DFT results

Al2InGaTe2Se2 (space group Pm) was studied in HSE06+D3, where its calculated energy band gap equals 1.4 eV. Within HSEsol, a (110)-oriented slab of O4 Ti1 Zr1 (~7 Å thick ({100} of the parent tetragonal lattice)) is found to have a calculated energy band gap of 4.2 eV. The (100) surface plane of Cs1 I2 Li1 (space group P4/nmm, No. 129) (11.0-Å-thick slab) was studied in r2SCAN, where its calculated energy band gap equals 4.6 eV. Within HISS, rutile MoO2 (space group P42/mnm) is found to have a calculated energy band gap of 0.0 eV. Within rev-vdW-DF2, the (001) surface plane of Ba2 La1 O3 (space group Immm, No. 71) (11.5-Å-thick slab) is found to have a calculated energy band gap of 0.0 eV. C3 Si5 (space group I-42m, No. 121) was studied in HSE06, where its calculated energy band gap equals 0.9 eV. N4 O1 Sr8 (space group F-43m, No. 216) was studied in HISS+SOC, where its calculated energy band gap equals 1.0 eV. Hf2ZrTiSe8 (space group P2) was studied in r2SCAN+D3(BJ), where its calculated energy band gap equals 0.4 eV.